Computed values

crystal, space group, theory, "calculated bandgap with any SOC correction, minus the depth of the hole polaron level [eV]"
SrHf(BO3)2, R-3, "derived from HSE06, and from the study of self-trapping (r²SCAN, with the carrier's self-interaction removed), with any spin-orbit correction", 4.72